NV⁻ in 3C-SiC with cap Sn+Ge+Ge at (+0.8, −0.4, +1)% strain | PBE (216 sites) | zero-field splitting parameter D 877.5 MHz | transverse ZFS E 77.3 MHz